Q: What does r2SCAN give for ordered Sn0.0625Si0.25Ge0.6875 [#6] (-1% biaxial strain in the (010) plane)?
A: The lattice constant a is 6.849 Å, the lattice constant b is 4.020 Å, the lattice constant c is 13.01 Å, the density is 4.776 g/cm³, the mean distance to the nearest neighbour is 2.404 Å and the shortest distance from Si to its first shell of neighbours is 2.310 Å.

Q: What does GFN1-xTB (tight binding) give for Nb3MoS8 [#25] (remark: doubtful: it relaxed to a cell whose proportions differ from the given one's by over 8%)?
A: The volume is 17.0 Å³/atom.